When a neutral As-on-Sb antisite (site 2 of 3) in InGa5AsSb5 [P2] (24-atom cell, from the pure elements) is calculated with r2SCAN, the energy of formation is -0.2 eV.

We ran r2SCAN on Ni-site Sc in rhombohedral LaNiO3 (1 of 8 replaced) and found that its unit-cell parameter a is 5.496 angstrom, its length of lattice vector c is 13.17 angstrom, its doped-site bond distance d_avg, averaged over the 6 nearest neighbours is 2.041 angstrom and its ΔV_atom/V_atom is 1.978 %.

We ran PET-OMat-S (machine-learned potential) on a neutral missing Ge atom (next to 7 Ge, 2 Si, 2 Ti and 3 W) in WTiSiGe3 [C2, #5] (36-atom supercell, referenced to the pure elements) and found that its energy of formation is 0.9 eV.

When Se-site Te in HfZr3S6Se2 [P2/m, #10] (25% Te doping) is calculated with r2SCAN+D3(BJ), the unit-cell parameter a is 6.411 angstrom, the b-axis lattice constant is 3.708 angstrom, the length of lattice vector c is 12.09 angstrom, the doped-site bond distance d_avg, averaged over the 3 nearest neighbours is 2.868 angstrom and the ΔV_atom/V_atom is 2.272 %.

When ordered Mg0.5Zn0.5Se [I-42d, #122] is calculated with r2SCAN, the directional harmonic mean hole mass ⟨1/m_h*⟩⁻¹ is 0.419 m₀.

When Co4PdAl5 [P4/mmm] is calculated with LDA, the D(E) averaged from about 0.2 eV below to about 0.2 eV above E_F is 0.387 states/eV per atom.

When Ca3Zn2As4(010) surface [C2/m, #12] (8.2 Å thick film) is calculated with HSE06, the valence band maximum below the vacuum level is 3.8 eV.

We ran DD-r2SCANH on neutral H in an interstitial position in HfI4 [P-1, #2] (30-site supercell) and found that its calculated maximum bandgap in the neighbourhood of the Fermi energy is 2.367 eV, its calculated HOMO-LUMO gap is 0.619 eV, its net spin magnetic moment per cell is 1 Bohr magnetons and its largest atomic spin magnetic moment is 0.313 Bohr magnetons.

We ran OFR2 on V6CrFe [P4/mmm] and found that its D(E) averaged from about 0.4 eV below to about 0.4 eV above E_F is 1.097 states/eV per atom.

We ran rev-vdW-DF2 on RhSe2O8 [C2/m] and found that its average volume per atom is 14 Å3/atom.

When HfPdCu [P4/mmm, #123] is calculated with PBEsol, the formation energy is -0.5 eV/atom.

We ran MACE-MPA-0 (machine-learned potential) on Hf3TiMo2C4N2 [C2, #5] and found that its polycrystalline shear modulus in the Voigt-Reuss-Hill approximation is 153.2 GPa, its isotropic Young's modulus in the Voigt–Reuss–Hill (VRH) scheme is 386.4 GPa, its maximum phonon frequency at Γ (simulation cell) is 663.5 cm-1, its Voigt-Reuss-Hill Poisson ratio ν_VRH is 0.262, its aggregate compressional wave velocity V_P is 6.748 km/s and its v_t (polycrystal) is 3.835 km/s.

When Y3Ir(100) surface [Pnma, #62] (10.7 Å thick film) is calculated with TM, the work function Φ is 3.2 eV.

When Sr2PdO4(010) surface [Pbam, #55] (9.8 Å thick film) is calculated with r2SCAN, the electron affinity χ is 3.0 eV.

We ran r2SCAN+D3(BJ)-ATM on a neutral missing Al atom (site 2 of 3) in InGaAl3N5 [Imm2, #44] (50-site supercell) and found that its net spin magnetic moment per cell is 3 Bohr magnetons and its largest atomic spin magnetic moment is 0.540 Bohr magnetons.

When a neutral O interstitial in Pt3Ag [C2/m] (36-atom cell, Ag-rich) is calculated with HSE06 (remark: doubtful: it includes the strain energy of another functional's geometry), the energy of formation is 1.6 eV.

We ran MACE-MPA-0 (machine-learned potential) on a neutral missing Al atom in Y4AlSe2 [P21/m, #11] (28-atom supercell, referenced to the pure elements) and found that its energy of formation is 1.6 eV.

When CsKS [Pnma] is calculated with HSE06, the calculated band-gap energy is 3.5 eV.

When Pt2ZnGa2 [P-3m1, #164] is calculated with r2SCAN, the unit-cell parameter a is 4.242 angstrom and the length of lattice vector c is 5.184 angstrom.

When a neutral missing Ti atom (site 6 of 7) in Ti7MoCN3 [Cm, #8] (36-site supercell) is calculated with HSE06, the D(E) averaged from about 0.4 eV below to about 0.4 eV above E_F is 0.372 states/eV per atom.

We ran HISS on YPt2Ni3 [P6/mmm] (remark: doubtful) and found that its spin polarization near the Fermi level is -29.05 % and its largest atomic spin magnetic moment is 0.680 Bohr magnetons.

When the (001) surface of CuGaOS [P21/c] (14.7 Å film) is calculated with LDA, the electron affinity χ is 4.5 eV.

We ran r2SCAN+SOC on YPt2B2C [I4/mmm, #139] and found that its formation energy is -0.7 eV/atom.

When the (11-20) surface of Fe3CoNi3 [R3m] (4.9 Å film) is calculated with r2SCAN, the magnetic moment per atom is 1.9 μB per atom.